La4GeBiS2 (No. 10) by r²SCAN+rVV10 -> volume per atom 29.4 Å3/atom
sodium thallium tungsten sulfide (NaTlWS4) (No. 11) by r²SCAN+rVV10 -> volume per atom 26.4 Å3/atom